## low-density non-crystalline InGaZnO₄ (mass density 4.75 g/cm³), O atom (neighbours Ga at 1.87 Å (which has 4 O), In at 2.11 Å (4 O), In at 2.12 Å (5 O); 3.29 Å from the defect) at an O vacancy (charge 0; the missing O was bonded to 3 In and 1 Ga; nearest metals In at 1.6 Å, In at 2.2 Å, In at 2.5 Å, Ga at 2.6 Å and Zn at 3.4 Å)
HSE06 ΔSCF on r2SCAN geometries results
remark: not checked against measurements; a learned potential made the glass
O 1s core-level shift (CLS) from the mean O binding energy in the pristine film: -0.43 eV

## amorphous Al2O3 with 7.2 OH per nm², O atom (in a molecule with no bond to the surface; bonded to Ru; one of 4 alike) of intact adsorbed RuO4, coverage 0.90 per nm²
HSE06 ΔSCF on r2SCAN+rVV10 geometries results
remark: not checked against measurements; one small patch, and a learned potential made the glass; the surface is metastable, as it has a lower form; less sure, as electrons probably drifted into a level that the hole pulls down; a charge-transfer final state, so the main line may lie higher
chemical shift ΔE_b of the oxygen 1s binding energy relative to oxygen bonded to ruthenium in RuO₄ vapour: -2.38 eV

## aluminum nitride, O_N-O_N, charge -2, atom: O with 3 Al at 1.74 to 1.87 Å, part of the defect
PBEsol ΔSCF on r2SCAN geometries results
remark: such values missed their lab check
ΔE_B(O 1s) relative to O_N (q = +1): -3.15 eV

## amorphous InGaZnO_x (In/Ga/Zn molar ratio 1/1/4), O atom (of a hydroxyl; neighbours Zn at 2.20 Å (which has 6 O), In at 2.22 Å (5 O), Zn at 2.30 Å (4 O), In at 2.53 Å (5 O); H at 0.984 Å; 0.98 Å from the defect) at interstitial H (charge -1; as a hydroxyl; nearest metals Zn at 2.2 Å, Zn at 2.7 Å, In at 2.7 Å, Zn at 2.7 Å and Zn at 2.8 Å)
r2SCAN ΔSCF results
remark: a learned potential made the glass; it may ionize in a larger cell; metals trap two of the electrons, and in HSE06 such forms are almost never as stable as charge +1; without the cell's charged background, about 0.2 eV higher per unit of positive charge
O 1s core-level shift (CLS) from the mean O binding energy in the pristine film: 0.66 eV